When NpI3 (P63/m) is calculated with hybrid DFT (HSE06), the calculated VBM–CBM gap is 2.9 eV. We ran vdW-DF-cx on Pb3F4Br2 (P-3m1) and found that its electron band mass is 0.73 m_e. We ran DFT (r2SCAN) on silver zinc aluminum sulfide (Ag2ZnAl2S5) (Cm) and found that its hole effective mass m_h* harmonically averaged over directions is 0.884 m_e. We ran WC on zirconium niobium chromium nitride (Zr2Nb3CrN6) (P3m1) (ferromagnetic configuration) and found that its mean density of states in a window of roughly ±0.4 eV centred on E_F is 0.411 states/eV per atom, its spin polarization near the Fermi level is -4.40 % and its largest local magnetic moment (spin contribution) is 1.828 μB. When MoSe2 (hexagonal, P63/mmc) is measured, the density is 6.9 g/cm³ (298 K). We ran HSE06+D3 on molybdenum diselenide (P-6m2) and found that its cell parameter a is 3.262 angstrom, its unit cell dimension c is 7.139 angstrom, its ρ_calc is 6.409 g/cm³, its mean distance to the closest neighbouring atom is 2.506 angstrom, its minimum distance from Se to its nearest neighbors is 2.506 angstrom and its distance from Se to its farthest first-shell neighbor is 2.506 angstrom. When CH3Cl3Sn (Pnma) (at 3 GPa) is calculated with rVV10, the electron band mass is 0.63 m_e. When PdSe2 (C2/m) is calculated with BEEF-vdW, the mean density of states in a window of roughly ±0.4 eV centred on E_F is 0.405 states/eV per atom. When Pt5Al intermetallic (P4/mmm) is calculated with EAM (force field), the B_0 is 230 GPa. When hafnium titanium selenide (Hf3TiSe8) (R-3m) is calculated with r2SCAN+D3(BJ), the calculated E_g (direct) is 0.322 eV. We ran DFT-PBEsol on lithium zinc aluminum selenide (LiZn2AlSe4) (I-4) (remark: without LO-TO splitting) and found that its highest phonon wavenumber at q = 0 (without LO–TO splitting) is 384 1/cm. When MgZn4S4Te (I-4m2) is calculated with hybrid DFT (HSE06), the calculated E_g (direct) is 2.336 eV. We ran optB86b-vdW on rubidium tin telluride (RbSnTe2) (I4/mcm) and found that its mean density of states in a window of roughly ±0.2 eV centred on E_F is 0.350 states/eV per atom. We ran r2SCAN+rVV10 on C10H12N2 (P21/c) (at 1.5 GPa) and found that its calculated VBM–CBM gap is 4.0 eV. We ran DFT-PBEsol on Co8Pt3 intermetallic (C2/m) and found that its magnetic moment is 1.3 μ_B/atom. When BeHgC2N4 (C222) is calculated with hybrid DFT (HSE06), the calculated VBM–CBM gap is 2.7 eV. When Ru5RhPt2 (P3m1) (+1.5% uniaxial strain along [11-20]) is calculated with DFT-PBEsol, the mean density of states in a window of roughly ±0.2 eV centred on E_F is 1.022 states/eV per atom, the energy relative to the unstrained structure is 3.804 meV atom⁻¹ and the uniaxial stress σ (positive in tension) is 5.977 GPa. We ran hybrid DFT (HSE06) on Zn2Hg2SSe2Te (Amm2) (in the Zn2Cd2SSe2Te lattice) and found that its calculated VBM–CBM gap is 0.7 eV. When C6H8N10O10 (P-1) is calculated with HISS, the calculated VBM–CBM gap is 3.9 eV. We ran OFR2 on InSeBr (P3m1) (remark: doubtful: it includes the strain energy of another functional's geometry) and found that its formation energy is -0.8 eV atom⁻¹. We ran HSE06+D3 on C4H5BrClN3 (P-1) (+3% (001) biaxial strain) and found that its distance from Br to its farthest first-shell neighbor is 1.869 angstrom and its ε_zz (z normal to the (001) plane) is -2.525 %. We ran hybrid DFT (HSE06) on carbon diselenide (Pa-3) (at 1.5 GPa) and found that its calculated E_g (direct) is 3.007 eV and its hole effective mass m_h* harmonically averaged over directions is 0.862 m_e. We ran BEEF-vdW on SiSn (I-4) (-1.6% (001) biaxial strain) and found that its V/N is 27 Å³ per atom. When SbAlO3 (R3m) is calculated with DFT (r2SCAN), the formation energy is -2.3 eV atom⁻¹. We ran DFT-PBEsol on TiNbMoCu (Pmmm) (+1% biaxial strain in the (001) plane) and found that its calculated VBM–CBM gap is 0.0 eV.